{"formula": "KTlLa4O4Te3", "sg": "Cmmm", "xc": "r2SCAN", "Debye velocity vD [km/s]": 1.80, "maximum sound velocity over all directions [km/s]": 4.28, "minimum sound velocity over all directions [km/s]": 0.93, "polycrystalline specific acoustic impedance ρv_L [MRayl]": 20.7, "Cahill's glass limit of the phonon thermal conductivity at 300 K [W/m·K]": 0.43}
{"formula": "tetragonal Ti4O4N", "sg": "I4/m, #87", "xc": "r2SCAN", "bulk elastic modulus [GPa]": 221}